DFT-r2SCAN gives an O atom (bonded to 1 In, 1 Ga and 1 Zn; 3.73 Å from the defect) at interstitial H (charge -1; as a hydroxyl; nearest metals Zn at 2.5 Å, In at 2.5 Å, In at 2.7 Å, Zn at 2.7 Å and Zn at 2.8 Å) in amorphous InGaZnO4 (cooled at 270 K/ps) (remark: not checked against measurements; a learned potential made the glass; the structure isn't a minimum in HSE06; it may ionize in a larger cell; metals trap two of the electrons, and in HSE06 such forms are almost never as stable as charge +1; includes a lasting rearrangement of the glass; without the cell's charged background, about 0.2 eV higher per unit of positive charge; with the core hole its sign may differ) an O 1s binding energy shift in the initial-state approximation, relative to the O mean in the pristine film of -0.18 eV and an initial-state contribution to the O 1s binding energy shift, referenced to the same atom with no defect present of -0.14 eV.